FeNi2Ge (space group P4/mmm) (biaxial ε∥ = +2%, (001) plane) was studied in DFT-LDA (remark: not the ground state), where its calculated band gap equals 0.0 eV.
Within DFT (PBEsol), ordered Al0.5Ga0.5P0.75As0.25 (space group Pm) (under 0.5 GPa pressure) is found to have a calculated band gap of 1.1 eV.
ScAlO3 (space group P4/mbm) was studied in GW (G0W0@PBEsol), where its calculated band gap equals 4.2 eV.
ZrSnSe4 (space group Cmmm) (at 4.5 GPa) was studied in DFT (PBEsol), where its calculated band gap equals 0.0 eV.